Calculated properties

Within r²SCAN+SOC, Ta₃BC₃ (#44) is found to have a density of states within about 0.2 eV of the Fermi level of 0.290 states/eV per atom.
Within DFT-PBEsol, Ti₄InPbN₂ (#187) is found to have a volume of 14.5 Å³ per atom.
ordered Ga₀.₆Al₀.₄P₀.₈Sb₀.₂ (#8) was studied in PET-OMat-S (machine-learned potential), where its volume equals 22.4 Å³ per atom.
Within r²SCAN+D3(BJ), FeWCl7 (P1) is found to have a largest spin moment on one atom of 3.682 μB.
ScInS₂ (#166) was studied in DFT (r2SCAN), where its bulk modulus equals 53 GPa.
Fe₃N₂ (#167) (parallel spin configuration) was studied in hybrid DFT (HSE06), where its calculated band gap equals 0.00 eV.
Within hybrid DFT (HSE06), NaAlSiO₄ (#5) is found to have an energy relative to the I-4 order with 100% unlike pairs of 41.23 meV/atom.
ordered MoS₀.₅Se₁.₅ (#6) was studied in r²SCAN+rVV10, where its mean distance from the Mo site to its 6 nearest neighbours equals 2.536 Å.
Ta₂Ir₅Rh (#38) was studied in PET-OMat-S (machine-learned potential) (remark: without LO-TO splitting), where its highest zone-center phonon equals 215 cm⁻¹.
Pb₃SeO₆ (#148) was studied in WC, where its calculated band gap equals 0.62 eV.
cubic perovskite SrNbO3 (Pm-3m) was studied in DFT (r2SCAN), where its density of states within about 0.2 eV of the Fermi level equals 0.243 states/eV per atom.
Within TM, AgYPo₂ (#166) is found to have a calculated smallest direct gap of 1.138 eV.
Within DFT (r2SCAN), Ag₂MgSiTe₄ (#82) is found to have an electron effective mass of 0.15 electron masses.
Within DFT (r2SCAN), krypton (Kr) (#225) (at a pressure of 6 GPa) is found to have an onset of strong absorption (10 per μm) of 9.412 eV, a reflectance at 589 nm of 5.644 %, a refractive index at 589 nm of 1.623, an extinction coefficient at 589 nm of 0.000, a refractive index at 193 nm of 1.763 and an extinction coefficient at 193 nm of 0.000. When Kr (solid, Fm-3m) at ambient pressure is measured, the refractive index is 1.346 (at 546.1 nm, solid at the triple point).
Within DFT (r2SCAN), Hf₄C₃ (#166) is found to have a volume of 14.2 Å³ per atom.
Within PET-MAD-S 1.6 (machine-learned potential), Mg₆Si₂NF (#225) is found to have a volume of 15.3 Å³ per atom.